DFT results

Calculations on reacted HI (split into I (with no bond to the surface) and H (on O)) on (0001)-oriented α-Al₂O₃ with its surface hydroxylated to 15.3 bridging OH per nm² (surface coverage 0.73 nm⁻²) with r2SCAN on r2SCAN+rVV10 geometries (remark: other products may be lower) yield a vacuum level with the adsorbate relative to that of the adsorbate-free surface of 1.40 eV.